{"compound": "monoclinic Lu2CdSe4", "space_group": "#13", "method": "r2SCAN+rVV10", "volume [Å³/atom]": 27}